When a surface Si atom (bonded to H and 2 Si, and to O of the adsorbate; 0.1 Å above the adsorbate-free surface's top heavy atom) beside intact adsorbed OH on (2×1)-reconstructed Si(100) surface with each dimer atom capped by one H (at a coverage of 0.85/nm²) is calculated with r2SCAN ΔSCF on r2SCAN+rVV10 geometries (remark: its lab check passed, but had no case like this; a bond of the surface opens), the binding energy Eb of the silicon 2p3/2 level with respect to the vacuum level of the surface without adsorbates (calibrated to one measured line) is 104.94 eV, the XPS chemical shift of Si 2p3/2 from the substrate component is 1.10 eV, the initial-state part of BE(Si 2p3/2) − BE(substrate Si 2p3/2) is 0.46 eV and the ΔBE_final(Si 2p3/2) vs. substrate peak is 0.64 eV.
We ran PBEsol ΔSCF on r2SCAN+rVV10 geometries on a surface Si atom (bonded to 3 N, and to Cl of the adsorbate; 0.4 Å above the adsorbate-free surface's top heavy atom; one of 2 alike) beside intact adsorbed HfCl4 on bare (10-10)-oriented β-Si3N4 surface (at a coverage of 0.76/nm²) (remark: its lab check passed, but had no case like this; partly dissociated, with a bond stretched by over 18%; at best metastable, as a reacted form is lower) and found that its binding energy Eb of the silicon 2p3/2 level with respect to the vacuum level of the surface without adsorbates (calibrated to one measured line) is 108.28 eV and its XPS chemical shift of Si 2p3/2 from the substrate component is 1.01 eV.
When a Si atom (in C5H12CuSi; bonded to 4 C) of the adsorbed product of the step O-H* + Cu(hfac)(vtms) → O-Cu(vtms)* + Hhfac (vtms = vinyltrimethylsilane) on hydroxylated (-111) face of monoclinic-phase HfO2 bearing 2.3 terminal and 2.3 bridging OH groups per square nanometer (at a coverage of 0.76/nm²) is calculated with r2SCAN ΔSCF on r2SCAN+rVV10 geometries (remark: its lab check passed, but had no case like this; the product may have lower forms), the binding energy Eb of the silicon 2p3/2 level with respect to the vacuum level of the surface without adsorbates (calibrated to one measured line) is 105.38 eV.
When a surface Si atom (bonded to 2 Si and Ge, and to O of the adsorbate; 3.5 Å below the adsorbate-free surface's top heavy atom) beside reacted H2O2 (split into 2 × OH (on Si)) on (100)-oriented Si0.5Ge0.5 in the 2×1 dimer reconstruction with one chemisorbed Cl at every dimer atom (at a coverage of 0.82/nm²) is calculated with PBEsol ΔSCF on r2SCAN+rVV10 geometries (remark: one random arrangement of the alloy; other products may be lower), the binding energy Eb of the silicon 2p3/2 level with respect to the vacuum level of the surface without adsorbates (calibrated to one measured line) is 106.11 eV and the XPS chemical shift of Si 2p3/2 from the substrate component is 0.74 eV.
When a Si atom (in Cl3Si; bonded to 3 Cl, and to O of the surface) of reacted SiCl4 (split into Cl3Si (on O) and Cl (on Al)) on hydroxylated α-Al2O3(1-102) (4.1 terminal OH/nm², 4.1 bridging OH/nm²) (at a coverage of 0.82/nm²) is calculated with r2SCAN ΔSCF on r2SCAN+rVV10 geometries (remark: its lab check passed, but had no case like this; other products may be lower), the binding energy Eb of the silicon 2p3/2 level with respect to the vacuum level of the surface without adsorbates (calibrated to one measured line) is 109.45 eV.
We ran PBEsol ΔSCF on r2SCAN+rVV10 geometries on a Si atom (in Cl2HSi; bonded to H and 2 Cl, and to O of the surface) of reacted SiHCl3 (split into Cl2HSi (on O) and Cl (on Zn)) on ZnO(0001) (wurtzite, hydroxylated, 5.6 bridging OH/nm²) (at a coverage of 0.92/nm²) (remark: its lab check passed, but had no case like this; the slab has an unscreened polarization field; the slab's own field lowers the top's lines by roughly 0.2 eV against the substrate's; other products may be lower) and found that its binding energy Eb of the silicon 2p3/2 level with respect to the vacuum level of the surface without adsorbates (calibrated to one measured line) is 105.60 eV.
We ran r2SCAN ΔSCF on r2SCAN+rVV10 geometries on a Si atom (in C5H16NSi2; bonded to N and 2 C, and to Pt of the surface) of reacted SiMe3(NHSiMe3) (split into C5H16NSi2 (on Pt) and CH3 (on Pt)) on clean Pt(111) surface (at a coverage of 0.94/nm²) (remark: its lab check passed, but had no case like this; other products may be lower) and found that its Si 2p3/2 BE (vs. EF, one-point calibration to experiment) is 100.04 eV.
When a Si atom (in SiH3; bonded to 3 H, and to 3 Ti of the surface) of the adsorbed product of the step SiH4 → SiH3* + H* on clean Ti(0001) surface (at a coverage of 0.84/nm²) is calculated with PBEsol ΔSCF on r2SCAN+rVV10 geometries (remark: its lab check passed, but had no case like this; the product may have lower forms), the Si 2p3/2 BE (vs. EF, one-point calibration to experiment) is 99.50 eV.
When a Si atom (bonded to 3 Rh of the surface) of intact adsorbed SiH2 on clean Rh(111) surface (at a coverage of 1.01/nm²) is calculated with r2SCAN ΔSCF on r2SCAN+rVV10 geometries (remark: its lab check passed, but had no case like this; partly dissociated, with a bond stretched by over 18%; at best metastable, as a reacted form is lower), the Si 2p3/2 BE (vs. EF, one-point calibration to experiment) is 99.00 eV.
When a surface Si atom (bonded to O and 2 C, and to Si of the adsorbate; 1.4 Å below the adsorbate-free surface's top heavy atom) beside reacted SiCl2 (turned into CH3Cl2Si (with CH3 from the slab, on Si)) on α-cristobalite SiO2(101) with 2.4 OSiMe3 and 2.4 OH per nm² (coverage 0.61 per nm²) is calculated with HSE06 ΔSCF on r2SCAN+rVV10 geometries (remark: its lab check passed, but had no case like this; one of several forms of this termination; other products may be lower), the binding energy Eb of the silicon 2p3/2 level with respect to the vacuum level of the surface without adsorbates (calibrated to one measured line) is 105.74 eV and the XPS chemical shift of Si 2p3/2 from the substrate component is -2.13 eV.
We ran PBEsol ΔSCF on r2SCAN+rVV10 geometries on a Si atom (in SiH3; bonded to 3 H, and to O of the surface) of reacted SiH4 (split into SiH3 (on O) and H (on Ga)) on bare (010)-oriented β-Ga2O3 surface (at a coverage of 0.73/nm²) (remark: its lab check passed, but had no case like this; the surface is metastable, as it has a lower form; other products may be lower) and found that its binding energy Eb of the silicon 2p3/2 level with respect to the vacuum level of the surface without adsorbates (calibrated to one measured line) is 107.00 eV.
We ran HSE06 ΔSCF on r2SCAN+rVV10 geometries on a Si atom (bonded to 2 N and 2 C) of intact adsorbed SiMe2(NMe2)2 on bare (100) face of MgO (at a coverage of 0.71/nm²) (remark: its lab check passed, but had no case like this) and found that its binding energy Eb of the silicon 2p3/2 level with respect to the vacuum level of the surface without adsorbates (calibrated to one measured line) is 106.28 eV.
When a Si atom (in F3Si; bonded to 3 F, and to Ta of the surface) of reacted SiF4 (split into F3Si (on Ta) and F (on Ta)) on clean Ta(110) surface (at a coverage of 0.81/nm²) is calculated with PBEsol ΔSCF on r2SCAN+rVV10 geometries (remark: its lab check passed, but had no case like this; other products may be lower), the Si 2p3/2 BE (vs. EF, one-point calibration to experiment) is 101.69 eV.
When a Si atom (in C6H16NSi; bonded to 2 H and N, and to O and Cu of the surface) of reacted SiH3(NiPr2) (split into C6H16NSi (on Cu and O) and H (on Cu)) on bare (111) face of Cu2O (at a coverage of 0.81/nm²) is calculated with PBEsol ΔSCF on r2SCAN+rVV10 geometries (remark: its lab check passed, but had no case like this; another termination may be more stable; the surface is metastable, as it has a lower form; includes a rearrangement of the slab; other products may be lower), the binding energy Eb of the silicon 2p3/2 level with respect to the vacuum level of the surface without adsorbates (calibrated to one measured line) is 106.65 eV.
We ran HSE06 ΔSCF on r2SCAN+rVV10 geometries on a surface Si atom (bonded to 3 C, and to Cl of the adsorbate; level with the adsorbate-free surface's top heavy atom) beside reacted HCl (split into Cl (on Si) and H (on C)) on bare 4H-SiC(11-20) (coverage 0.93 per nm²) (remark: other products may be lower) and found that its binding energy Eb of the silicon 2p3/2 level with respect to the vacuum level of the surface without adsorbates (calibrated to one measured line) is 105.66 eV and its XPS chemical shift of Si 2p3/2 from the substrate component is 0.09 eV.
When a Si atom (bonded to 3 Cl, and to N of the surface) of intact adsorbed Si2Cl6 on distorted cubic TaN(100) without adsorbates (at a coverage of 0.65/nm²) is calculated with RPBE ΔSCF on r2SCAN+rVV10 geometries (remark: its lab check passed, but had no case like this; the thin slab distorts; the surface is metastable, as it has a lower form; partly dissociated, with a bond stretched by over 18%; the slab is probably too thin, so it may be 0.4 eV off), the Si 2p3/2 BE (vs. EF, one-point calibration to experiment) is 100.92 eV.
We ran r2SCAN ΔSCF on r2SCAN+rVV10 geometries on a Si atom (bonded to 3 O and C) of intact adsorbed Si(nPr)(OMe)3 on clean Mo(110) surface (at a coverage of 0.65/nm²) (remark: its lab check passed, but had no case like this; at best metastable, as a reacted form is lower) and found that its Si 2p3/2 BE (vs. EF, one-point calibration to experiment) is 103.31 eV.
When a Si atom (in SiH3; bonded to 3 H, and to Ge of the surface) of the adsorbed product of the step Ge-H* + SiH3(NiPr2) → Ge-SiH3* + HNiPr2 on (2×1)-reconstructed Ge(100) surface with each dimer atom capped by one H (at a coverage of 0.78/nm²) is calculated with PBEsol ΔSCF on r2SCAN+rVV10 geometries (remark: its lab check passed, but had no case like this; the product may have lower forms), the binding energy Eb of the silicon 2p3/2 level with respect to the vacuum level of the surface without adsorbates (calibrated to one measured line) is 104.72 eV.
When a Si atom (in SiH3; bonded to 3 H, and to 2 Ti of the surface) of the adsorbed product of the step SiH3(NiPr2) → SiH3* + NiPr2* on bare (100) face of TiN (at a coverage of 0.86/nm²) is calculated with PBEsol ΔSCF on r2SCAN+rVV10 geometries (remark: its lab check passed, but had no case like this; the product may have lower forms), the Si 2p3/2 BE (vs. EF, one-point calibration to experiment) is 99.85 eV.
We ran r2SCAN ΔSCF on r2SCAN+rVV10 geometries on a Si atom (in C3H9Si; bonded to 3 C, and to O of the surface) of reacted SiMe3Cl (split into C3H9Si (on O) and Cl (on Y)) on fluorinated bixbyite Y2O3(111), with 3.1 bridging F per nm² (coverage 0.52 per nm²) (remark: its lab check passed, but had no case like this; other products may be lower) and found that its binding energy Eb of the silicon 2p3/2 level with respect to the vacuum level of the surface without adsorbates (calibrated to one measured line) is 105.86 eV.
When a surface Si atom (bonded to 2 Si and 4 Ti, and to C of the adsorbate; 0.2 Å above the adsorbate-free surface's top heavy atom) beside intact adsorbed CH3 on clean (001) face of TiSi2 in the C54 structure (at a coverage of 0.64/nm²) is calculated with RPBE ΔSCF on r2SCAN+rVV10 geometries (remark: its lab check passed, but had no case like this; the thin slab distorts; the surface is metastable, as it has a lower form), the Si 2p3/2 BE (vs. EF, one-point calibration to experiment) is 99.47 eV and the XPS chemical shift of Si 2p3/2 from the substrate component is 0.40 eV.
When a Si atom (in SiH; bonded to H, and to 4 W of the surface) of the adsorbed product of the step SiH2* → SiH* + H* (earlier: SiH4 dissociates at its bond to H, then the fragment gives H to the face) on clean W(110) surface (at a coverage of 0.88/nm²) is calculated with r2SCAN ΔSCF on r2SCAN+rVV10 geometries (remark: its lab check passed, but had no case like this; the product may have lower forms), the Si 2p3/2 BE (vs. EF, one-point calibration to experiment) is 98.61 eV.
We ran r2SCAN ΔSCF on r2SCAN+rVV10 geometries on a Si atom (bonded to N and 3 C; one of 2 alike) of intact adsorbed SiMe3(NHSiMe3) on bare InP(110) (coverage 0.68 per nm²) (remark: its lab check passed, but had no case like this) and found that its binding energy Eb of the silicon 2p3/2 level with respect to the vacuum level of the surface without adsorbates (calibrated to one measured line) is 106.10 eV.
When a Si atom (in C4H13N2Si; bonded to H and 2 N, and to O of the surface) of the adsorbed product of the step O-H* + SiH(NMe2)3 → O-SiH(NMe2)2* + HNMe2 on hydroxyl-covered monoclinic ZrO2(-111) with a bridging OH density of 4.5 × 10¹⁴ cm⁻² (at a coverage of 0.75/nm²) is calculated with PBEsol ΔSCF on r2SCAN+rVV10 geometries (remark: its lab check passed, but had no case like this; the product may have lower forms), the binding energy Eb of the silicon 2p3/2 level with respect to the vacuum level of the surface without adsorbates (calibrated to one measured line) is 105.92 eV.